Computed values

Crystal, Space group, Case, Functional, Remark, Result
Mn4Ru4Rh4SiGe3, P-43m, -, r2SCAN, -, density of states within about 0.4 eV of the Fermi level 0.466 states/eV per atom; spin polarisation near the Fermi level 87.35 %; largest spin moment on one atom 3.756 μB
Ca5Ge3, I4/mcm, -, r2SCAN, "doubtful: the average over energy may be far from the value at the Fermi level itself, and can even change the other way", density of states within about 0.4 eV of the Fermi level 0.467 states/eV per atom
ZrNb3C3, R3m, "Ti incorporated on the Zr sublattice (Ti_{Zr}), 1 out of 4", r²SCAN+SOC, -, density of states within about 0.4 eV of the Fermi level 0.526 states/eV per atom
Sc4As3Te, P63/mmc, "Bi incorporated on the As sublattice (Bi_{As}) (site 1 of 2), x_Bi = 4.17%", HSE06, -, density of states within about 0.4 eV of the Fermi level 0.241 states/eV per atom
Y3ScO, R-3m, -, PBEsol, -, density of states within about 0.4 eV of the Fermi level 1.125 states/eV per atom
LaSc3Al8, P3m1, "Hf incorporated on the Sc sublattice (Hf_{Sc}) (next to 12 Al, 1 La and 3 Sc), 1 out of 9", r2SCAN, -, density of states within about 0.4 eV of the Fermi level 0.520 states/eV per atom
Sn3Te, P4/mmm, "Pb incorporated on the Sn sublattice (Pb_{Sn}) (next to 4 Sn and 2 Te), 1 out of 24", r²SCAN+SOC, -, density of states within about 0.4 eV of the Fermi level 0.419 states/eV per atom
LaRhPF, P4/nmm, -, optB88-vdW, -, density of states within about 0.4 eV of the Fermi level 0.495 states/eV per atom
La2ZrPd9, P4/mmm, "neutral Zr-on-La antisite defect (Zr_{La}), supercell of 24 atoms", OFR2, -, density of states within about 0.4 eV of the Fermi level 0.183 states/eV per atom
Ca6AuZn5, C2/m, "In incorporated on the Zn sublattice (In_{Zn}) (next to 8 Ca), 1 out of 15", r2SCAN, -, density of states within about 0.4 eV of the Fermi level 0.595 states/eV per atom
Sc2SbTe, R3m, "neutral Sc vacancy (V_{Sc}) (site 1 of 2), supercell of 28 atoms", LDA, -, density of states within about 0.4 eV of the Fermi level 0.485 states/eV per atom
ordered Sr0.5Ca0.5Si2, P-3m1, -, r2SCAN, -, density of states within about 0.4 eV of the Fermi level 0.170 states/eV per atom
CoPd5, R32, "Ir incorporated on the Co sublattice (Ir_{Co}), 1 out of 4", HSE06, -, density of states within about 0.4 eV of the Fermi level 0.575 states/eV per atom; spin polarisation near the Fermi level -52.03 %; net spin moment of the cell 15 μB; largest spin moment on one atom 2.636 μB
MnPt4Pd3, C2/m, -, r2SCAN, -, density of states within about 0.4 eV of the Fermi level 1.027 states/eV per atom; spin polarisation near the Fermi level 1.51 %; largest spin moment on one atom 4.163 μB
ordered In1.5Ga1.5N2As, P3m1, "neutral As-on-Ga antisite defect (As_{Ga}) (site 2 of 3), supercell of 36 atoms", PBEsol, -, density of states within about 0.4 eV of the Fermi level 0.203 states/eV per atom
ZrPtGa, P-62c, -, PBEsol, -, density of states within about 0.4 eV of the Fermi level 0.404 states/eV per atom